First-principles data

Crystal  Space group  System  Functional  Electronic DOS in a window of about ±0.4 eV centered on the Fermi energy [states/eV per atom]
TiNiSi<sub>4</sub> (titanium nickel silicide)  No. 12  neutral Ni<sub>Ti</sub>, 36-atom supercell  r²SCAN  0.331
Ni<sub>2</sub>CuAl<sub>5</sub> intermetallic  No. 3  -  OFR2  0.305
ScZrN (scandium zirconium nitride)  No. 156  O<sub>N</sub>, sublattice concentration 1/9  rVV10  0.797
Ca<sub>2</sub>Pd<sub>6</sub>Ga intermetallic  No. 12  -  HSE  0.255